Simulation summary

surface reaction N<sub>2</sub>O(ads) → N<sub>2</sub>(ads) + O(ads) on Mo(110) precovered with 2.3 ethylcyclopentadienyl groups per nm², 1.75 nm² surface supercell
functional: harmonic transition-state theory on RPBE//rev-vdW-DF2
log10(k<sub>rev</sub>/s⁻¹) at 300 °C, per site at unit coverages: -9.1
common logarithm of the reaction probability per surface collision from the gas phase at 300 °C, layer blocking not included: 0.0

zinc-blende ZnS, (V<sub>S</sub>–Al<sub>Zn</sub>) defect complex, ground-state structure at each charge state q
functional: DD-r²SCAN
remark: the pair may not be bound; not checked against measurements
lowest principal elastic dipole moment at charge +1 and E<sub>F</sub> = E<sub>v</sub> (positive sign: defect expands the lattice): -8.1 eV
elastic dipole P<sub>mid</sub> (intermediate eigenvalue, positive for outward expansion of the crystal), charge +1, E<sub>F</sub> = VBM: -1.2 eV
maximum principal elastic dipole, charge +1, E<sub>F</sub> − E<sub>VBM</sub> = 0 (positive for expansion): -0.8 eV

pristine (110) face of RuAl, ordered monolayer of the carboxylic acid C13H10O2 (R-COOH → RCOO* + ½ H2, R = biphenyl-4-yl), 3.99 molecules/nm², 2 per cell
functional: rev-vdW-DF2
remark: r2SCAN+rVV10's magnetism here may be an artefact
average number of bonds between adsorbate and surface, N<sub>b</sub>: 2 per molecule
bond length ⟨r(O_mol–Ru_surf)⟩: 2.10 Å

freestanding (110)-oriented tetragonal ZrO<sub>2</sub> (P42/nmc) thin film with a thickness of 6 cation layers, Miller indices refer to a 3.6 × 3.6 × 5.2 Å cell, 1 O per 26 Å² cell on each surface replaced by 2 F each
functional: PBEsol on r²SCAN+rVV10 geometries
remark: not checked against measurements; the bare film is only metastable; it may have no barrier to the lower form; only metastable
ΔE per O → 2 F exchange vs. the bare slab (HF in, H<sub>2</sub>O out, negative if favorable): -2.464 eV

alpha-Al2O3 in R-3c, C on O's site next to Zr on Al's site, in its lowest form at each charge
functional: r²SCAN
remark: not checked against measurements
relaxation volume in charge state +1 with the Fermi level at the valence band maximum: 15.5 Å^3
relaxation volume at charge +1, Fermi level at the bottom of the conduction band: 23.4 Å^3
dE_f/dε_∥ ((001) biaxial strain, tension positive, charge state +1, E<sub>F</sub> = E<sub>VBM</sub>): -386 meV/%
lowest slope of formation energy vs. tensile strain among defect orientations, uniaxial stress along [100], charge +1, Fermi level at the valence band maximum: -162 meV/%
maximum strain derivative of the defect formation energy over orientations, uniaxial tension along [100], charge state +1, Fermi level at the VBM: -123 meV/%

atomic H adsorbate on Si-terminated PtSi(011), indexed with b < a < c, with a preadsorbed F density of 5.1 per nm², 1.58 nm² surface supercell
functional: rev-vdW-DF2
remark: this method missed its lab check on clean surfaces
formation energy w.r.t. H<sub>2</sub> gas: 0.08 eV
change in E<sub>ads</sub> with respect to the pristine surface (positive = less strongly bound): 0.72 eV

amorphous In-Ga oxide (In:Ga = 2:1), Ga atom (bonded to 4 O; to 5 O without the defect; 2.89 Å from the defect) at interstitial H (charge -1; as a hydroxyl; nearest metals In at 2.8 Å, In at 2.9 Å, Ga at 2.9 Å, In at 3.0 Å and In at 3.1 Å)
functional: r²SCAN
remark: not checked against measurements; a learned potential made the glass; metals trap two of the electrons, and in HSE06 such forms are almost never as stable as charge +1; includes a lasting rearrangement of the glass; without the cell's charged background, about 0.2 eV higher per unit of positive charge; with the core hole its sign may differ
initial-state Ga 1s core-level binding energy shift relative to the Ga average in the defect-free film: 0.22 eV
initial-state Ga 1s core-level binding energy shift relative to the same atom in the defect-free structure: -0.30 eV

a-InGaZnO<sub>4</sub> at a low density of 4.75 g/cm³, O atom (neighbours Ga at 1.88 Å (which has 4 O), In at 2.04 Å (4 O), In at 2.19 Å (4 O); 3.09 Å from the defect) at an O vacancy (charge +2; the missing O was bonded to 1 In, 1 Ga and 1 Zn; nearest metals In at 2.4 Å, Zn at 2.5 Å, Ga at 3.0 Å, Ga at 3.4 Å and Zn at 3.8 Å), broadening of 1 eV, energy axis shifted so the ZnO peak matches experiment
functional: r²SCAN with half a core hole
remark: such values missed their lab check; a learned potential made the glass; includes a lasting rearrangement of the glass
O K-edge absorption onset at a cross section of 0.25 Mb: 531.12 eV
O K-edge XAS centroid (528–548 eV): 538.38 eV
oxygen K-edge absorption peak energy (1st of 2 peaks): 536.3 eV
E<sub>peak</sub> (O K-edge XAS, 2nd of 2 peaks): 540.7 eV

one H atom on free-standing graphene with one divacancy (V2), transition-state structure for through-plane transport
functional: r²SCAN+rVV10
highest harmonic vibrational frequency of the guest (sheet fixed): 2940 1/cm
harmonic vib. freq. of the guest (2nd highest, frozen host): 1141 1/cm
harmonic frequency of the adsorbate's 3rd highest mode (substrate held fixed): 778 1/cm

a shorted capacitor of wurtzite Al0.67Sc0.33N (0001) between Pt(111) electrodes, 8 cation planes thick, ordered alloy with zigzag chains of the rarer cation, fcc Pt strained to fit the film, abrupt single-domain model, polarized from bottom to top, with one added N atom in the layer of cation plane 7 from the bottom, one per 55 Å², neutral cell
functional: r²SCAN+rVV10
remark: not checked against measurements
shortest relaxed N–Sc distance from the added N: 2.09 Å
distance from the added N to the nearest N (after relaxation): 1.40 Å
shortest relaxed N–Al distance from the added N: 1.83 Å

monoclinic P21/c Hf<sub>0.75</sub>Zr<sub>0.25</sub>O<sub>2</sub> with 12.5% cation-site Y doping and 3.12% of O sites vacant for charge compensation, zero external stress, random alloy modelled by one Hf<sub>21</sub>Zr<sub>7</sub>Y<sub>4</sub>O<sub>62</sub> SQS
functional: HSE06 on r²SCAN+rVV10 geometries
remark: not checked against measurements
energy difference from the polar Pca2_1 phase, E − E(Pca2_1): -41.6 meV per formula unit

clean Ir(111), band of the rock of CH3 bonded to Si (mixed with the antisymmetric Si-C stretch of CH3 bonded to Si; the 2nd highest in wavenumber of 3 such; 2 modes per cell) at the reacting site after the step SiHMe3 → SiMe3* + H*, 1.0 nm² supercell
functional: r²SCAN+rVV10
remark: the product may have lower forms
portion of the band attributable to the stated motion: 54 %

transition state of the gas-phase abstraction Rh(EtCp)(chd) + CH3 → Rh(cyclo[CH2CHCHCHCHCH])(EtCp) + CH4, doublet path; chd: 1,3-cyclohexadiene
functional: ωB97X-D3(BJ)
C···H separation in the bond undergoing cleavage: 1.26 Å
Mayer bond index of the breaking C···H bond: 0.59
length of the forming C–H bond: 1.46 Å
Mayer bond order between the bond-forming C and H atoms: 0.45

amorphous SiO<sub>2</sub> on an amorphous InGaZnO<sub>4</sub> substrate (structural model 2), In atom (bonded to 4 O at 2.04 to 2.11 Å; 1.4 Å from the defect's centre; at the interface) at an O vacancy with added 2 H (charge +2; 1.1 Å into the amorphous SiO2 from the interface) in a stack
functional: r²SCAN ΔSCF on HSE06 geometries
remark: atoms' shifts narrowly missed their lab check; one small model of the interface; a final state kept from drawing electrons into an empty level
In 3d binding energy shift with respect to the same atom without the defect: 1.52 eV

Si, (F<sub>i</sub>–As<sub>Si</sub>) defect complex, net magnetization 0 μB (q = +2), 1 μB (q = +1)
functional: HISS
remark: one charge is never the lowest (negative U); the pair isn't bound at some charges; this method missed its lab check
trap level E<sub>t</sub> − E<sub>v</sub> (2+/+): 0.95 eV
trap depth E<sub>c</sub> − E<sub>t</sub> (2+/+): 0.47 eV

amorphous Ga-Zn-O with Ga:Zn = 1:1, Zn atom (bonded to 4 O; 2.61 Å from the defect) at an O vacancy holding two H (charge +2; as one H on metal and a hydroxyl; the missing O was bonded to 2 Ga and 1 Zn; nearest metals Ga at 1.8 Å, Zn at 2.2 Å, Ga at 2.9 Å, Zn at 3.1 Å and Ga at 3.2 Å)
functional: r²SCAN
remark: not checked against measurements; a learned potential made the glass; without the cell's charged background, about 0.2 eV higher per unit of positive charge; with the core hole its sign may differ
initial-state Zn 1s core-level binding energy shift relative to the Zn average in the defect-free film: -0.18 eV
initial-state Zn 1s core-level binding energy shift relative to the same atom in the defect-free structure: 0.16 eV